Compound  Space group  Theory  Formation enthalpy [eV atom⁻¹]
monoclinic Li3MgSi4  No. 5  r2SCAN meta-GGA  -0.11
Cd2SeS  I-42d  HSE06 hybrid DFT  -0.76